{"formula": "gallium(III) nitride", "case": "nearest-neighbor Si_Ga–V_Ga pair, charge -2, C1 symmetry, local vibrational mode: the 5th highest of 6 found about its light atoms, in a phonon gap", "xc": "r2SCAN", "remark": "the defect has a further local mode, which wasn't calculated", "share of the mode's kinetic energy (on the defect's Si)": 0.41, "share of the mode's kinetic energy (on an N 1.79 Å from the defect's Si)": 0.11, "share of the mode's kinetic energy (on an N 1.80 Å from the defect's Si, the higher in share of 2 such)": 0.11, "share of the mode's kinetic energy (on an N 1.69 Å from the defect's Si)": 0.08, "share of the mode's kinetic energy (on an N 1.80 Å from the defect's Si, the lower in share of 2 such)": 0.05, "angle of the motion from the c axis (for the defect's Si) [degrees]": 68}
{"formula": "gallium(III) arsenide", "case": "nearest-neighbor N_As–V_As pair, charge +1, C1 symmetry, local vibrational mode: the 3rd highest of 3", "xc": "r2SCAN", "remark": "the cell may be too small", "share of the mode's kinetic energy (on the defect's N)": 0.94, "angle of the motion from a ⟨111⟩ direction (for the defect's N) [degrees]": 2}
{"formula": "A-lanthanum(III) oxide", "case": "nearest-neighbor Al_La–Al_La pair, charge 0, Ci but nearly C2h symmetry, local vibrational mode: the 3rd highest of 7", "xc": "r2SCAN", "share of the mode's kinetic energy (on an O 1.77 Å from the defect's Al, the higher in share of 2 such)": 0.27, "share of the mode's kinetic energy (on an O 1.77 Å from the defect's Al, the lower in share of 2 such)": 0.26, "share of the mode's kinetic energy (on the other of the defect's two Al)": 0.21, "share of the mode's kinetic energy (on one of the defect's two Al)": 0.21, "angle of the motion from the c axis (for the other of the defect's two Al) [degrees]": 80}
{"formula": "zinc telluride", "case": "nearest-neighbor Al_Zn–Al_Zn pair, charge 0, Cs symmetry, local vibrational mode: the highest of 5, shared by the defect's Al and Al", "xc": "r2SCAN", "share of the mode's kinetic energy (on the other of the defect's two Al)": 0.58, "share of the mode's kinetic energy (on one of the defect's two Al)": 0.39, "angle of the motion from a ⟨111⟩ direction (for the other of the defect's two Al) [degrees]": 15}
{"formula": "gallium(III) phosphide", "case": "nearest-neighbor Mg_Ga–N_P pair, charge -1, C3v symmetry, local vibrational mode: the 2nd highest of 3, mainly a stretch of Mg-N", "xc": "r2SCAN", "share of the mode's kinetic energy (on the defect's N)": 0.81, "share of the mode's kinetic energy (on the defect's Mg)": 0.14, "angle of the motion from a ⟨111⟩ direction (for the defect's N) [degrees]": 1}
{"formula": "germanium", "case": "nearest-neighbor B_Ge–P_Ge pair, at the measured lattice, charge 0, C3v symmetry, local vibrational mode: the 4th highest of 4", "xc": "r2SCAN", "share of the mode's kinetic energy (on the defect's P)": 0.53, "share of the mode's kinetic energy (on a Ge 2.46 Å from the defect's P, the highest in share of 3 such)": 0.06, "share of the mode's kinetic energy (on a Ge 2.46 Å from the defect's P, the 2nd highest in share of 3 such)": 0.06, "share of the mode's kinetic energy (on a Ge 2.46 Å from the defect's P, the 3rd highest in share of 3 such)": 0.06, "share of the mode's kinetic energy (on the defect's B)": 0.04, "share of the mode's kinetic energy (on a Ge 2.18 Å from the defect's B, the highest in share of 3 such)": 0.03}
{"formula": "wurtzite ZnO", "sg": "P63mc", "case": "Al on Zn's site next to Cu on Zn's site, charge 0, C1 symmetry, local vibrational mode: the 4th highest of 7, mostly of atoms other than the defect's Al", "xc": "r2SCAN", "remark": "the structure may be metastable in r2SCAN", "share of the mode's kinetic energy (on an O 1.80 Å from the defect's Al, the higher in share of 2 such)": 0.33, "share of the mode's kinetic energy (on an O 1.80 Å from the defect's Al, the lower in share of 2 such)": 0.28, "share of the mode's kinetic energy (on an O 1.79 Å from the defect's Al)": 0.23, "share of the mode's kinetic energy (on an O 1.75 Å from the defect's Al)": 0.08, "share of the mode's kinetic energy (on the defect's Al)": 0.05}
{"formula": "quartz-type germanium oxide", "case": "nearest-neighbor V_Ge–Hᵢ pair, charge 0, C1 symmetry, local vibrational mode: the 4th highest of 4, mostly of atoms other than the defect's H and O, in a phonon gap", "xc": "r2SCAN", "share of the mode's kinetic energy (on a Ge 1.83 Å from the defect's O)": 0.31, "share of the mode's kinetic energy (on a nearby Ge)": 0.15, "share of the mode's kinetic energy (on a nearby O, the higher in share of 2 such)": 0.13, "share of the mode's kinetic energy (on a nearby O, the lower in share of 2 such)": 0.07, "share of the mode's kinetic energy (on the defect's O)": 0.03}
{"formula": "HfZrO4", "sg": "Pc", "case": "C on O's site next to Si on Hf's site, polar orthorhombic phase, Hf and Zr in alternate (001) planes, charge +2, at a 4-fold site of O, C1 symmetry, local vibrational mode: the highest of 3", "xc": "r2SCAN", "share of the mode's kinetic energy (on the defect's C)": 0.70, "share of the mode's kinetic energy (on an O 1.44 Å from the defect's C)": 0.16, "share of the mode's kinetic energy (on the defect's Si)": 0.08, "share of the mode's kinetic energy (on an O 1.50 Å from the defect's C)": 0.05}
{"formula": "indium(III) phosphide", "case": "nearest-neighbor C_P–P_In pair, charge -1, C3v symmetry, local vibrational mode: the 3rd highest of 6, 2-fold degenerate, in a phonon gap", "xc": "r2SCAN", "share of the mode's kinetic energy (on the defect's P)": 0.61, "share of the mode's kinetic energy (on the defect's C)": 0.08, "share of the mode's kinetic energy (on a P 2.69 Å from the defect's P, the highest in share of 3 such)": 0.06, "share of the mode's kinetic energy (on a P 2.69 Å from the defect's P, the 2nd highest in share of 3 such)": 0.05, "share of the mode's kinetic energy (on a P 2.69 Å from the defect's P, the 3rd highest in share of 3 such)": 0.05}
{"formula": "baddeleyite (zirconium oxide)", "case": "nearest-neighbor Cl_O–Hᵢ pair, charge -1, at a 3-fold site of O, C1 symmetry, local vibrational mode: the 2nd highest of 3", "xc": "r2SCAN", "share of the mode's kinetic energy (on the defect's H)": 0.96}
{"formula": "4H-silicon carbide", "case": "nearest-neighbor Al_Si–Cᵢ pair, 4H polytype, charge +3, Cs symmetry, local vibrational mode: the 6th highest of 7 found about its light atoms, mostly of atoms other than the defect's C and Al, in a phonon gap", "xc": "r2SCAN", "remark": "further local modes may be missing", "share of the mode's kinetic energy (on a C 2.12 Å from the defect's Al)": 0.60, "share of the mode's kinetic energy (on a Si 2.48 Å from the defect's Al, the higher in share of 2 such)": 0.06, "share of the mode's kinetic energy (on a Si 2.48 Å from the defect's Al, the lower in share of 2 such)": 0.04}